First-principles data

When Ba5GeN2 [I4/mmm] is calculated with r²SCAN, the density is 5.74 g/cm³, the energy above competing phases is 247 meV/atom, the cohesive energy is 3.35 eV/atom and the states at Fermi level is 0.01 per eV per atom. We ran r2SCAN+rVV10 on TlGaTe2 (thallium gallium ditelluride) [P21/c] (no spin) and found that its density is 6.90 g/cm³ and its cohesive energy is 3.00 eV/atom. When Pd14Au8Hg20Cd19S14 [P-4m2] is calculated with r2SCAN+rVV10, the density is 10.25 g/cm³, the energy above competing phases is 61 meV/atom, the cohesive energy is 2.72 eV/atom and the states at Fermi level is 0.21 per eV per atom. When CdBeO2 [P4/nmm] is calculated with r²SCAN, the density is 5.76 g/cm³, the energy above competing phases is 288 meV/atom and the cohesive energy is 4.47 eV/atom.